Calculated properties

RPBE//rev-vdW-DF2 run on surface reaction MoO2Cl2(ads) + B(ads) → MoO2Cl(ads) + BCl(ads) on Mo(110) (remark: this method puts whole depositions too far uphill) finished: ΔE of reaction with adsorbates at infinite separation = -0.05 eV
LAK + Landauer transport run on Mo at the Σ7 (21-30)[0001] symmetric tilt grain boundary in hcp Ru, substituting for Ru, 3.28 solute atoms per nm² (remark: the same calculation in r2SCAN missed its lab check on pure metals' clean boundaries; may not be converged) finished: solute-induced increase in specific grain boundary resistance = 0.114 fΩ m², resistance–area product (RA) = 0.692 fΩ m², mean electron reflectivity = 50.4 %, G/A (Landauer) = 0.7275 ×10¹⁵ S/m²
DFT (PBEsol) run on anatase TiO2 co-doped with 2 Sc and 2 Ta on Ti sites per 8 formula units, lowest arrangement found, stress-free, space group P-1, the ideal anatase cell's axes a ≤ b, single domain at 0 K and fixed strain (remark: the same calculation in r2SCAN+rVV10 missed its lab check) finished: lowest principal static k-value = 17.7, intermediate principal static relative permittivity = 54.7, largest eigenvalue of the static dielectric tensor = 56.9
HSE06 on r2SCAN geometries run on a-InGaZnO (In:Ga:Zn = 3:2:1), In atom (neighbours O at 2.09, 2.18, 2.19, 2.25, 2.30 and 2.37 Å; nearest metal Ga at 3.03 Å; 3.36 Å from the defect) at an O vacancy (charge +1; the missing O was bonded to 1 In, 1 Ga and 1 Zn; nearest metals In at 2.2 Å, Ga at 2.5 Å, Zn at 2.6 Å, Zn at 2.7 Å and In at 3.4 Å) (remark: not checked against measurements; a learned potential made the glass; it may ionize in a larger cell; this method's Ga and In couplings were 30 to 70% too small in two measured radicals; the isotropic part lacks core polarization; this form is never the stable one in HSE06) finished: isotropic hyperfine constant A_iso of ¹¹⁵In = 280 MHz, ¹¹⁵In A-tensor principal value (smallest by absolute value) = 279 MHz, second-strongest principal hyperfine coupling to the indium-115 nucleus = 280 MHz, A_max(¹¹⁵In) (hyperfine principal value of largest magnitude) = 283 MHz
r2SCAN-D4//ωB97X-D3(BJ) run on gas-phase dissociative ionization e⁻ + SiH(NHtBu) → SiH⁺ + NHtBu + 2 e⁻ (remark: not checked against measurements) finished: thermodynamic threshold energy at 0 K = 12.34 eV
ωB97M-V/SMD//B3LYP-D4 with 12 explicit outer waters run on the aqueous equilibrium [Ru(H2O)6]³⁺ + C2H2N3⁻ ⇌ [Ru(C2H3N3)(OH)(H2O)4]²⁺ + H2O, ligand, in any protonation state: 1,2,4-triazole (remark: this method missed its lab check; the method's mean absolute error on like measurements is 1.8 log units) finished: base-10 logarithm of the binding constant K at 25 °C = 17.6, standard reaction free energy ΔG° at 25 °C = -100.6 kJ/mol
r2SCAN-D4//ωB97X-D3(BJ) run on exchange reaction Ga(C2H5)3(g) + Si2H6(g) → GaH(C2H5)2(g) + CH3CH2SiH2SiH3(g) (remark: not checked against measurements) finished: ΔH‡(298 K) relative to separated reactants on the singlet surface = 88.1 kJ/mol
LAK on r2SCAN geometries run on InGaZnO4:Hf (R3m, 25% substitution on the Zn site, [Hf] = 3.1×10²¹ cm⁻³), crystal with Ga and Zn in separate layers, periodic array of neutral dopants, at the undoped r2SCAN lattice, no spin-orbit coupling (remark: not checked against measurements; the Fermi level is uncertain) finished: Fermi level position with respect to the conduction band edge (E_F − E_c) = 2.517 eV
ωB97M-V//ωB97X-D3(BJ) run on gaseous TaCl5(NH3), name: amminepentachlorotantalum finished: positive-ion energy change on relaxing from the neutral's geometry = -0.94 eV, energy of the relaxed anion relative to the anion at the neutral geometry = -0.31 eV
harmonic transition-state theory on optB88-vdW//rev-vdW-DF2 run on Al–ligand bond cleavage on Al-terminated Al3Ta(110) (Al(CH3CH(CH2)CH3)Br* → AlBr* + CH3CH(CH2)CH3*) (remark: the same calculation in rev-vdW-DF2 missed its lab check on barriers) finished: log10(k_f/s⁻¹) at 200 °C = 0.6, log10(k_f/s⁻¹) at 300 °C = 2.7, log10(k_f/s⁻¹) at 400 °C = 4.2
HSE06 ΔSCF on r2SCAN+rVV10 geometries run on amorphous HfO2 with 6.7 OH per nm², O atom (bonded to H and C; donating an H bond to O) of intact adsorbed EtCOOH, coverage 0.84 per nm² (remark: its lab check passed, but had no case like this; one small patch, and a learned potential made the glass) finished: E_B(O 1s) (adsorbate-free surface E_vac = 0, calibrated to one experimental line) = 538.30 eV, binding energy offset of the oxygen 1s photoemission peak from the substrate's own peak = 3.95 eV
DFT (PBEsol) run on wurtzite-structure AlN with 41.7% of its cation sites occupied by Sc, stress-free, one quasi-random Al28Sc20N48 cell (remark: the same calculation in r2SCAN+rVV10 missed its lab check; functionals disagree widely) finished: kt² = 34.2 %
HSE06 on r2SCAN geometries run on SiGe (F-43m) with Al on 6.25% of the Ge sites (1.5×10²¹ cm⁻³), ordered alloy, periodic array of neutral dopants, at the undoped r2SCAN lattice, no spin-orbit coupling (remark: not checked against measurements) finished: band velocity at the Fermi surface normalized to the undoped band's (corrected for the dopant array's band folding) = 0.99, Bloch character of the unfolded band at the Fermi energy = 86 %, Al-projected weight of the band at E_F = 4.7 %, projection of the pristine host band onto the atom the dopant replaces, at the Fermi surface = 3.7 %
r2SCAN meta-GGA run on tetragonal (P42/nmc) HfO2 with Y on 6.25% of the cation sites and compensating vacancies on 1.56% of the O sites, clamped to the polar phase's (001) plane at -3% biaxial strain, in its own lowest orientation, one quasi-random Hf30Y2O63 cell (remark: not checked against measurements) finished: shortest pseudocubic lattice parameter = 4.894 Å, second-longest pseudocubic lattice parameter = 5.103 Å, max(a_pc, b_pc, c_pc) = 5.232 Å
HSE06 ΔSCF on r2SCAN geometries run on Ge, N_Ge-F_i pair, at the measured lattice, charge 0, atom: Ge with 1 N at 1.96 Å and 3 Ge at 2.44 to 2.54 Å, 2.0 Å from the defect (remark: such values missed their lab check; one k-point can split like atoms by about 0.3 eV) finished: Ge 2p core-level shift (CLS) referenced to the ideal bulk crystal = 0.43 eV
one-shot HSE06 on r2SCAN+rVV10 orbitals and geometries run on free-standing (001) slab of polar orthorhombic (Pca21) ZrO2 with 6 cation layers, polar axis c, bare, faces named by its polarization as cut (remark: not checked against measurements) finished: polymorph energy of the bulk from which the slab was cut, measured from the monoclinic (P21/c) bulk = 62.4 meV per cation
r2SCAN on r2SCAN+rVV10 geometries run on bare TiN(100), intact adsorbed benzaldehyde, coverage 0.86 per nm² finished: work function Φ of the adsorbate/substrate system = 3.31 eV
rev-vdW-DF2 run on a 6-atom Pt cluster on bare α-Al2O3(0001), unreacted with the surface (remark: the same calculation in r2SCAN+rVV10 missed its lab check; the flat form may be barely stable, or a saddle; the flat form isn't level) finished: energy of the heaped or upright form less the flat-lying form = -0.13 eV
DFT (PBEsol) run on cell of 16 MgO formula units in the NaCl structure with 4 Ca substituting for Mg, one quasi-random cell, stress-free, space group P1, pseudocubic axes a ≤ b ≤ c (remark: the same calculation in r2SCAN+rVV10 missed its lab check) finished: frequency of the a-polarised soft phonon = 310 cm-1, soft phonon frequency for polarization along b = 164 cm-1, soft-mode frequency (E ∥ c) = 242 cm-1, fraction of the a-axis ionic permittivity due to the soft mode = 0.08, Δε_soft/ε_ion along b = 0.17, relative contribution of the soft mode to the lattice dielectric constant along c = 0.23
ωB97M-V//ωB97X-D3(BJ) run on dissociative electron attachment to gas-phase ZnCl(NiPr2) producing ZnCl⁻ and NiPr2 (remark: not checked against measurements) finished: thermodynamic threshold energy at 0 K = 0.87 eV
ωB97M-V//ωB97X-D3(BJ) run on gas-phase dissociation SnMe2Br⁻ → SnMe2⁻ + Br (remark: not checked against measurements) finished: dissociation energy at 0 K = 4.05 eV
HSE06 (relaxed in HSE06) run on self-trapped hole center in the peroxide configuration (q = +2) in a-InGaZnO4 (quench rate 3 K ps⁻¹), on atoms within a few Å of an O site at the top of the valence band, originally bonded to Ga at 1.82 Å, Zn at 1.89 Å, Zn at 1.90 Å, Fermi level at the conduction band minimum, against the perfect film (remark: a learned potential made the glass; not checked against measurements, and a related check on crystals missed; one site in one model) finished: energy required to form the defect in charge state +2 = 3.48 eV
CCSD(T)//ωB97X-D3(BJ) run on gas-phase ion-pair formation e⁻ + HfF(NMe2) → Hf(NMe2)⁺ + F⁻ + e⁻ (remark: not checked against measurements; spin-contaminated) finished: thermodynamic threshold energy at 0 K = 9.49 eV
r2SCAN+rVV10 on rescaled r2SCAN geometries run on Ni3Al (Pm-3m), V_Al–Cl complex, Cl next to 12 Ni, including the vacancy's formation, Cl taken from HCl with release of H2, removed Al referred to the pure element (remark: not checked against measurements; run without spin, though r2SCAN would give the crystal moments) finished: solution energy E_sol excluding zero-point energy = 4.98 eV, ΔE_sol (with r2SCAN ZPE correction) = 4.96 eV